AlAgS₂ (R-3m) by DFT-HSE06 => CBM effective mass 0.41 mₑ